Crystal	System	Method	Result
second transition state in the aqueous cleavage of the Si-N bond of Si(OH)2-NH in the ring Si(OH)2NH(SiH2NH)3 (a cluster model of silicon nitride) by HF	3 further explicit waters, etchant at 1 mol/L, associative path; at this point: Si-N breaks	ωB97M-V/SMD//B3LYP-D4	Wiberg index of the scissile Si–N bond to the leaving group 0.21; IAO charge on the central Si atom 1.88 e; IAO charge q(N) of the leaving atom -0.98 e
first saddle point on the pathway for aqueous-phase Si–N cleavage by H2SO4 in a Si(OH)3–NH2 cluster representing silicon nitride	3 further explicit waters, etchant at 1 mol/L, its parts already together, associative path; at this point: Si-O forms and H transfer	ωB97M-V/SMD//B3LYP-D4	Wiberg index of the scissile Si–N bond to the leaving group 0.50; IAO charge on the central Si atom 1.88 e; IAO charge q(N) of the leaving atom -0.78 e; Wiberg bond index of the forming Si–O bond 0.24
sixth transition state in the aqueous cleavage of the Si-N bond of Si(NH2)F2-NH2 (a cluster model of silicon nitride) by water (helped by H3PO4)	3 further explicit waters, etchant at 1 mol/L, associative path; at this point: Si-O forms and H transfer	ωB97M-V/SMD//B3LYP-D4	Wiberg index of the scissile Si–N bond to the leaving group 0.49; IAO charge on the central Si atom 1.94 e; IAO charge q(N) of the leaving atom -0.76 e; Wiberg bond index of the forming Si–O bond 0.08
aqueous SiF3-NHSi(OH)3	before any attack on the bond shown by the dash	ωB97M-V/SMD//B3LYP-D4	Wiberg index of the scissile Si–N bond to the leaving group 0.84; IAO charge on the central Si atom 2.09 e; IAO charge q(N) of the leaving atom -1.24 e; HOMO energy -10.990 eV; ε_LUMO (orbital may be diffuse) 0.519 eV
2nd Si-N hydrolysis intermediate (Si nitride model cluster: SiF3-N(SiH3)2, assisting species: H2SO4, solvent: water)	3 further explicit waters, etchant at 1 mol/L, its parts already together, associative path; at this point: adduct	ωB97M-V/SMD//B3LYP-D4	Wiberg index of the scissile Si–N bond to the leaving group 0.45; IAO charge on the central Si atom 2.00 e; IAO charge q(N) of the leaving atom -1.11 e; Wiberg bond order of the new Si–O bond 0.65
first transition state in the aqueous cleavage of the Si-N bond of Si(NHSiH3)2F-NHSiH3 (a cluster model of silicon nitride) by HO2⁻ (keeping its O-O bond)	3 further explicit waters, etchant at 1 mol/L, associative path; at this point: Si-O forms	ωB97M-V/SMD//B3LYP-D4	Wiberg index of the scissile Si–N bond to the leaving group 0.80; IAO charge on the central Si atom 1.82 e; IAO charge q(N) of the leaving atom -1.19 e; Wiberg bond index of the forming Si–O bond 0.06
fourth transition state in the aqueous cleavage of the Si-N bond of Si(NH2)(OH)2-NHSiH3 (a cluster model of silicon nitride) by water	3 further explicit waters, in pure water, associative path; at this point: Si-N breaks	ωB97M-V/SMD//B3LYP-D4	Wiberg index of the scissile Si–N bond to the leaving group 0.23; IAO charge on the central Si atom 1.82 e; IAO charge q(N) of the leaving atom -0.97 e
third transition state in the aqueous cleavage of the Si-N bond of Si(NH2)3-NH2 (a cluster model of silicon nitride) by HF with H3PO4	3 further explicit waters, etchant at 1 mol/L, its parts already together, associative path; at this point: Si-O forms and H transfer	ωB97M-V/SMD//B3LYP-D4	Wiberg index of the scissile Si–N bond to the leaving group 0.53; IAO charge on the central Si atom 1.82 e; IAO charge q(N) of the leaving atom -0.79 e; Wiberg bond index of the forming Si–O bond 0.07